Simulation summary

Q: What does r²SCAN on HSE06 geometries give for a nickel interstitial in wurtzite GaN (charge +1, spin 1/2, about Cs symmetry, nucleus: N with 4 Ga at 1.94 to 2.07 Å and 1 Ni at 1.98 Å, 1.98 Å from the atom with the most spin, mean of 2 alike)?
A: The ¹⁴N nuclear quadrupole coupling constant is 1.01 MHz and the integrated spin magnetization in the atom's Voronoi volume is 0.042 electrons.

Task: estimate the r²SCAN on HSE06 geometries result for interstitial Si in beta-Si3N4 [P63/m] (charge +3, spin 1/2, about Cs symmetry, nucleus: N with 3 Si at 1.74 Å, 3.36 Å from the atom with the most spin).
Answer: ¹⁴N nuclear quadrupole coupling constant -2.09 MHz and integrated spin magnetization in the atom's Voronoi volume 0.040 electrons

Task: estimate the r²SCAN on HSE06 geometries result for the complex formed by oxygen on the nitrogen site and an aluminum vacancy in w-AlN (charge -1, spin 1/2, about C1 symmetry, nucleus: N with 3 Al at 1.80 Å, 3.45 Å from the atom with the most spin).
Answer: ¹⁴N nuclear quadrupole coupling constant -0.26 MHz and integrated spin magnetization in the atom's Voronoi volume 0.083 electrons

Task: estimate the r²SCAN on HSE06 geometries result for N on O's site next to interstitial H in Si2N2O [Cmc21] (charge -1, spin 1/2, about Cs symmetry, nucleus: N with 3 Si at 1.70 to 1.77 Å, 1.77 Å from the atom with the most spin, mean of 2 alike) (remark: this charge is never the stable one).
Answer: ¹⁴N nuclear quadrupole coupling constant -2.19 MHz and integrated spin magnetization in the atom's Voronoi volume 0.049 electrons